Simulation summary

| Formula | Symmetry | Method | Maximum atom-resolved spin moment [μ_B] |
|---|---|---|---|
| CoB<sub>2</sub>SnO<sub>6</sub> | R-3, No. 148 | DFT (PBEsol) | 2.578 |